r2SCAN+rVV10 run on wurtzite AlN with Zn on 4.17% of the cation sites and Ti on 4.17% of the cation sites, stress-free, one quasi-random Al44Zn2Ti2N48 cell, single domain (remark: this method missed its lab check) finished: piezoelectric strain coefficient d33 = 5.7 pm/V, piezoelectric strain coefficient d31 = -2.3 pm/V, piezoelectric strain coefficient d15 = -2.5 pm/V, d33,f (clamped film, along c) = 4.28 pm/V
r2SCAN meta-GGA run on wurtzite-type Al₀.₆₇Sc₀.₃₃N with yttrium substituted on 2.08% of the cation sites, stress-free, Al₃₁Sc₁₆YN₄₈ SQS supercell, one configuration, monodomain (remark: the same calculation in r2SCAN+rVV10 missed its lab check) finished: piezoelectric strain coefficient d33 = 21.9 pm/V, piezoelectric strain coefficient d31 = -8.0 pm/V, piezoelectric strain coefficient d15 = -2.4 pm/V, d33,f (clamped film, along c) = 11.82 pm/V
r2SCAN meta-GGA run on (Be, Ti)-codoped w-GaN with Be on 4.17% and Ti on 4.17% of cation sites, stress-free, Ga₄₄Be₂Ti₂N₄₈ SQS supercell, one configuration, monodomain (remark: the same calculation in r2SCAN+rVV10 missed its lab check) finished: piezoelectric strain coefficient d33 = 2.5 pm/V, piezoelectric strain coefficient d31 = -1.2 pm/V, piezoelectric strain coefficient d15 = -2.5 pm/V, d33,f (clamped film, along c) = 1.83 pm/V
r2SCAN meta-GGA run on wurtzite AlN with 8.33% of the anions replaced by P, monodomain state, Al₄₈P₄N₄₄ cell at its equilibrium lattice parameters (remark: the same calculation in r2SCAN+rVV10 missed its lab check) finished: piezoelectric strain coefficient d33 = 5.2 pm/V, piezoelectric strain coefficient d31 = -2.0 pm/V, piezoelectric strain coefficient d15 = -2.4 pm/V, d33,f (clamped film, along c) = 4.18 pm/V
HSE06 hybrid DFT run on (Zn, Zr)-codoped w-Al₀.₇₅Sc₀.₂₅N with Zn on 4.17% and Zr on 4.17% of cation sites, stress-free, Al₃₂Sc₁₂Zr₂Zn₂N₄₈ SQS supercell, one configuration, monodomain (remark: the same calculation in r2SCAN+rVV10 missed its lab check) finished: piezoelectric strain coefficient d33 = 18.1 pm/V, piezoelectric strain coefficient d31 = -6.6 pm/V, piezoelectric strain coefficient d15 = -2.8 pm/V, d33,f (clamped film, along c) = 10.44 pm/V
r2SCAN+rVV10 run on wurtzite Al₀.₆₇Sc₀.₃₃N with Hf on 2.08% of the cation sites and C on 2.08% of the anion sites, stress-free, Al₃₁Sc₁₆HfCN₄₇ SQS supercell, one configuration, monodomain (remark: this method missed its lab check) finished: piezoelectric strain coefficient d33 = 26.8 pm/V, piezoelectric strain coefficient d31 = -9.4 pm/V, piezoelectric strain coefficient d15 = -2.0 pm/V, d33,f (clamped film, along c) = 14.00 pm/V
r2SCAN+rVV10 run on polar orthorhombic (Pca21) HfO₂ with Ti on 25% of the cation sites, σ = 0, Hf₂₄Ti₈O₆₄ SQS (one configuration), monodomain, direction 1 = longest axis, direction 3 = +P defined from the fluorite structure (remark: not checked against measurements) finished: piezoelectric strain coefficient d33 = -2.5 pm/V, piezoelectric strain coefficient d31 = -14.3 pm/V, piezoelectric strain coefficient d32 = -2.8 pm/V, piezoelectric strain coefficient d15 = -11.6 pm/V, piezoelectric strain coefficient d24 = 8.5 pm/V, d33,f (clamped film, along c) = -5.48 pm/V
HSE06 hybrid DFT run on (Zn, Si)-codoped w-Al₀.₇₅Sc₀.₂₅N with Zn on 8.33% and Si on 8.33% of cation sites, stress-free, Al₂₈Sc₁₂Si₄Zn₄N₄₈ SQS supercell, one configuration, monodomain (remark: the same calculation in r2SCAN+rVV10 missed its lab check) finished: piezoelectric strain coefficient d33 = 13.4 pm/V, piezoelectric strain coefficient d31 = -5.0 pm/V, piezoelectric strain coefficient d15 = -2.9 pm/V, d33,f (clamped film, along c) = 8.41 pm/V
r2SCAN meta-GGA run on cation-codoped polar orthorhombic ZrO₂ containing Y (12.5% of cation sites) and Ta (12.5% of cation sites), σ = 0, Zr₂₄Y₄Ta₄O₆₄ SQS (one configuration), monodomain, direction 1 = longest axis, direction 3 = +P defined from the fluorite structure (remark: not checked against measurements) finished: piezoelectric strain coefficient d33 = -2.7 pm/V, piezoelectric strain coefficient d31 = -7.1 pm/V, piezoelectric strain coefficient d32 = -2.6 pm/V, piezoelectric strain coefficient d15 = -5.3 pm/V, piezoelectric strain coefficient d24 = 9.2 pm/V, d33,f (clamped film, along c) = -5.17 pm/V
DFT (PBEsol) run on indium-doped wurtzite ZnO (12.5% of the cation sites) with 6.25% compensating cation vacancies, stress-free, Zn₃₉In₆O₄₈ SQS supercell, one configuration, monodomain (remark: the same calculation in r2SCAN+rVV10 missed its lab check; the gap is narrow, which makes responses unsure) finished: piezoelectric strain coefficient d33 = 16.8 pm/V, piezoelectric strain coefficient d31 = -7.0 pm/V, piezoelectric strain coefficient d15 = -11.6 pm/V, d33,f (clamped film, along c) = 9.09 pm/V
r2SCAN meta-GGA run on cation-codoped polar orthorhombic ZrO₂ containing In (12.5% of cation sites) and Ta (12.5% of cation sites), σ = 0, Zr₂₄In₄Ta₄O₆₄ SQS (one configuration), monodomain, direction 1 = longest axis, direction 3 = +P defined from the fluorite structure (remark: not checked against measurements) finished: piezoelectric strain coefficient d33 = -2.4 pm/V, piezoelectric strain coefficient d31 = -9.5 pm/V, piezoelectric strain coefficient d32 = -1.9 pm/V, piezoelectric strain coefficient d15 = -6.1 pm/V, piezoelectric strain coefficient d24 = 7.8 pm/V, d33,f (clamped film, along c) = -5.01 pm/V
DFT-LDA run on ytterbium-doped HfO₂ in the polar Pca2_1 phase, Yb on 6.25% of cation sites with compensating V_O on 1.56% of O sites, σ = 0, Hf₃₀Yb₂O₆₃ SQS (one configuration), monodomain, direction 1 = longest axis, direction 3 = +P defined from the fluorite structure (remark: not checked against measurements) finished: piezoelectric strain coefficient d33 = -2.5 pm/V, piezoelectric strain coefficient d31 = -0.9 pm/V, piezoelectric strain coefficient d32 = -2.0 pm/V, piezoelectric strain coefficient d15 = -1.2 pm/V, piezoelectric strain coefficient d24 = 7.6 pm/V, d33,f (clamped film, along c) = -3.45 pm/V
r2SCAN meta-GGA run on (Mg, Si)-codoped w-Al₀.₇₅Sc₀.₂₅N with Mg on 8.33% and Si on 8.33% of cation sites, stress-free, Al₂₈Sc₁₂Si₄Mg₄N₄₈ SQS supercell, one configuration, monodomain (remark: the same calculation in r2SCAN+rVV10 missed its lab check) finished: piezoelectric strain coefficient d33 = 14.6 pm/V, piezoelectric strain coefficient d31 = -5.4 pm/V, piezoelectric strain coefficient d15 = -2.6 pm/V, d33,f (clamped film, along c) = 9.13 pm/V
r2SCAN+rVV10 run on polar o-ZrO₂ (Pca21) with 12.5% Al on the cation sublattice, 3.12% compensating vacancies on the O sublattice and sequential dopant filling of neighboring cation planes normal to the a axis, at zero stress, Zr₂₈Al₄O₆₂ supercell without domain walls, tensor axes: 1 long axis, 3 along P (P = 0 in fluorite) (remark: not checked against measurements; the polar phase is strongly distorted) finished: piezoelectric strain coefficient d33 = -3.5 pm/V, piezoelectric strain coefficient d31 = 5.5 pm/V, piezoelectric strain coefficient d32 = -9.4 pm/V, piezoelectric strain coefficient d15 = 0.1 pm/V, piezoelectric strain coefficient d24 = 16.9 pm/V, d33,f (clamped film, along c) = -4.79 pm/V
r2SCAN meta-GGA run on (Be, Hf)-codoped w-AlN with Be on 8.33% and Hf on 8.33% of cation sites, stress-free, Al₄₀Be₄Hf₄N₄₈ SQS supercell, one configuration, monodomain (remark: the same calculation in r2SCAN+rVV10 missed its lab check) finished: piezoelectric strain coefficient d33 = 7.6 pm/V, piezoelectric strain coefficient d31 = -3.1 pm/V, piezoelectric strain coefficient d15 = -2.2 pm/V, d33,f (clamped film, along c) = 5.29 pm/V
r2SCAN meta-GGA run on polar orthorhombic (Pca21) HfO2 with Gd on 6.25% of the cation sites, Ti on 3.12% of the cation sites and compensating vacancies on 1.56% of the O sites, stress-free, one quasi-random Hf29Gd2TiO63 cell, single domain, axis 1 the long one and 3 along the polarization as counted from fluorite (remark: not checked against measurements) finished: piezoelectric strain coefficient d33 = -1.2 pm/V, piezoelectric strain coefficient d31 = -4.9 pm/V, piezoelectric strain coefficient d32 = -1.6 pm/V, piezoelectric strain coefficient d15 = -3.6 pm/V, piezoelectric strain coefficient d24 = 7.7 pm/V, d33,f (clamped film, along c) = -3.05 pm/V
DFT (PBEsol) run on polar orthorhombic (Pca21) HfO2 with C on 3.12% of the cation sites, stress-free, one quasi-random Hf31CO64 cell, single domain, axis 1 the long one and 3 along the polarization as counted from fluorite (remark: not checked against measurements) finished: piezoelectric strain coefficient d33 = -1.2 pm/V, piezoelectric strain coefficient d31 = -2.7 pm/V, piezoelectric strain coefficient d32 = -1.9 pm/V, piezoelectric strain coefficient d15 = -2.6 pm/V, piezoelectric strain coefficient d24 = 6.8 pm/V, d33,f (clamped film, along c) = -2.67 pm/V
HSE06 hybrid DFT run on yttrium-doped HfO₂ in the polar Pca2_1 phase, Y on 12.5% of cation sites with compensating V_O on 3.12% of O sites, σ = 0, Hf₂₈Y₄O₆₂ SQS (one configuration), monodomain, direction 1 = longest axis, direction 3 = +P defined from the fluorite structure (remark: not checked against measurements) finished: piezoelectric strain coefficient d33 = -0.6 pm/V, piezoelectric strain coefficient d31 = 0.3 pm/V, piezoelectric strain coefficient d32 = -2.4 pm/V, piezoelectric strain coefficient d15 = 2.0 pm/V, piezoelectric strain coefficient d24 = 7.3 pm/V, d33,f (clamped film, along c) = -1.30 pm/V
r2SCAN+rVV10 run on wurtzite-type Al₀.₆₇Sc₀.₃₃N with lutetium substituted on 16.7% of the cation sites, stress-free, Al₂₄Sc₁₆Lu₈N₄₈ SQS supercell, one configuration, monodomain (remark: this method missed its lab check) finished: piezoelectric strain coefficient d33 = 53.4 pm/V, piezoelectric strain coefficient d31 = -19.1 pm/V, piezoelectric strain coefficient d15 = -1.8 pm/V, d33,f (clamped film, along c) = 20.18 pm/V
DFT (PBEsol) run on (Zn, Si)-codoped w-AlN with Zn on 4.17% and Si on 4.17% of cation sites, stress-free, Al₄₄Zn₂Si₂N₄₈ SQS supercell, one configuration, monodomain (remark: the same calculation in r2SCAN+rVV10 missed its lab check) finished: piezoelectric strain coefficient d33 = 5.7 pm/V, piezoelectric strain coefficient d31 = -2.4 pm/V, piezoelectric strain coefficient d15 = -3.1 pm/V, d33,f (clamped film, along c) = 4.27 pm/V
DFT-LDA run on polar orthorhombic HfO₂ (space group Pca2_1) with 3.12% of the cations replaced by Gd and 1.56% of the anions replaced by F, σ = 0, Hf₃₁GdO₆₃F SQS (one configuration), monodomain, direction 1 = longest axis, direction 3 = +P defined from the fluorite structure (remark: not checked against measurements) finished: piezoelectric strain coefficient d33 = -2.6 pm/V, piezoelectric strain coefficient d31 = -1.4 pm/V, piezoelectric strain coefficient d32 = -1.8 pm/V, piezoelectric strain coefficient d15 = -1.6 pm/V, piezoelectric strain coefficient d24 = 7.5 pm/V, d33,f (clamped film, along c) = -3.70 pm/V
DFT-LDA run on (Zn, Si)-codoped w-Al₀.₆₇Sc₀.₃₃N with Zn on 4.17% and Si on 4.17% of cation sites, stress-free, Al₂₈Sc₁₆Si₂Zn₂N₄₈ SQS supercell, one configuration, monodomain (remark: the same calculation in r2SCAN+rVV10 missed its lab check) finished: piezoelectric strain coefficient d33 = 32.6 pm/V, piezoelectric strain coefficient d31 = -11.7 pm/V, piezoelectric strain coefficient d15 = -2.9 pm/V, d33,f (clamped film, along c) = 15.00 pm/V
r2SCAN+rVV10 run on wurtzite Al0.75Sc0.25N with Mg on 2.08% of the cation sites and Hf on 2.08% of the cation sites, stress-free, one quasi-random Al34Sc12HfMgN48 cell, single domain (remark: this method missed its lab check) finished: piezoelectric strain coefficient d33 = 15.6 pm/V, piezoelectric strain coefficient d31 = -5.8 pm/V, piezoelectric strain coefficient d15 = -2.7 pm/V, d33,f (clamped film, along c) = 9.38 pm/V
DFT-LDA run on (Zn, Zr)-codoped w-AlN with Zn on 16.7% and Zr on 16.7% of cation sites, stress-free, Al₃₂Zn₈Zr₈N₄₈ SQS supercell, one configuration, monodomain (remark: the same calculation in r2SCAN+rVV10 missed its lab check) finished: piezoelectric strain coefficient d33 = 15.4 pm/V, piezoelectric strain coefficient d31 = -6.0 pm/V, piezoelectric strain coefficient d15 = -4.1 pm/V, d33,f (clamped film, along c) = 9.16 pm/V